polar orthorhombic HfO2 (space group Pca21), F–Sr complex (F_O–Sr_Hf), charge 0, spin 1/2, on the O site with 3 Hf at a mean 2.10 Å, about C1 symmetry, nucleus: Hf with 7 O at 2.03 to 2.27 Å, 3.99 Å from the atom with the most spin by DD-PBE0 on HSE06 geometries (remark: this charge is never the stable one; the electron may be partly the host's own; the isotropic part lacks core polarization) => isotropic ¹⁷⁷Hf hyperfine coupling a 18.0 MHz, axial ¹⁷⁷Hf hyperfine coupling b (A∥ = a + 2b) 4.93 MHz
ordered Hf0.5Zr0.5O2 (space group Pc), Y–vacancy complex (Y_Zr–V_O), polar orthorhombic phase, Hf and Zr in alternate (001) planes, charge +2, spin 1/2, on the O site with 1 Hf and 2 Zr at a mean 2.11 Å, about C1 symmetry, nucleus: Hf with 7 O at 2.05 to 2.22 Å, 2.14 Å from the atom with the most spin by PBEsol on HSE06 geometries (remark: the isotropic part lacks core polarization) => isotropic ¹⁷⁷Hf hyperfine coupling a -17.3 MHz, axial ¹⁷⁷Hf hyperfine coupling b (A∥ = a + 2b) 0.41 MHz